Computed values

Q: What does DFT-r2SCAN give for MgCu2SiSe4 (Pmn21) (-1.5% uniaxial strain along [100])?
A: The hole effective mass (harmonic mean over directions) is 0.538 m_0, the E<sub>strain</sub> is 1.146 meV/atom and the applied uniaxial stress (σ > 0 for tension) is -1.083 GPa.

Task: estimate the DFT-r2SCAN result for ilmenite-type KSbO<sub>3</sub>.
Answer: average electron effective mass 0.45 m_0

Q: What does SevenNet-l3i5 (machine-learned potential) give for Li<sub>2</sub>PbO<sub>2</sub> (C2/c, no. 15) (remark: doubtful: it relaxed to a cell whose proportions differ from the given one's by over 8%)?
A: The average volume per atom is 15 A^3/atom.

Q: What does DFT-PBEsol give for a nanosheet of SbI<sub>3</sub>?
A: The E<sub>vac</sub> − E<sub>CBM</sub> is 3.9 eV.